DFT results

| Compound | Symmetry | Case | Method | Mean radial displacement of the defect's first coordination shell (positive outward) [Å] | Largest atomic shift in the host crystal [Å] |
|---|---|---|---|---|---|
| Nb5C2N3 | P-6m2, hexagonal | neutral N_C center, 40 atoms/cell | DFT (PBEsol) | 0.002 | 0.015 |
| indium mononitride | - | neutral v_N center, -1.5% biaxial strain in the (0001) plane, 36-atom supercell | DFT (PBEsol) | -0.069 | 0.082 |
| Ge2Si3 | Cm, monoclinic | neutral v_Si center (site 3 of 6), 30 atoms/cell | DFT (PBEsol) | -0.539 | 1.685 |
| VZr | Pm-3m, cubic | neutral Va_Zr center, 32 atoms/cell | DFT (PBEsol) | 0.043 | 0.045 |
| Bi3SbTe6 | Cm, monoclinic | neutral v_Te center (site 4 of 6), 30 atoms/cell | PBE+D3(BJ) | -0.220 | 0.242 |
| Mo6PtAl | Pm-3 | neutral Mo vacancy, 32-atom cell | DFT (PBEsol) | -0.016 | 0.148 |
| CdHgS2 | P-4m2, tetragonal | neutral Hg_S center, 32 atoms/cell | DFT (r2SCAN) | 0.251 | 0.552 |
| W4SSe7 | P3m1, trigonal | neutral v_W center (site 1 of 4), 36 atoms/cell | PBE+D3(BJ) | -0.061 | 0.065 |